silicon (001) (clean, 2x1 reconstruction), band of the C-Si stretch of SiH3 bonded to C (mixed with the skeletal bend at C bonded to four Si; one mode per cell) at the reacting site after the step SiH4(g) → SiH3* + H* (at the two atoms of one dimer (bare Si and bare C)), 2.4 nm² per periodic cell; rev-vdW-DF2 (remark: another conformer than in r2SCAN+rVV10; the product may have lower forms); average bond length for the stretching mode 1.895 Å
Si vacancy close to the interface of a Si₀.₅Ge₀.₅ epilayer pseudomorphically strained to Si(001), 4.8 Å deep on the Si side of interface 1, 4 Si bonds at the site; HSE (remark: one site in one model; one charge is only metastable; this method missed its lab check); vertical trap level above E_V of Si₀.₅Ge₀.₅, charge state +1 → 0 -0.13 eV; lattice relaxation energy following the vertical +1 → 0 transition 0.21 eV; offset ΔQ of the potential energy minima in the configuration coordinate diagram, +1/0 6.1 amu^½ Å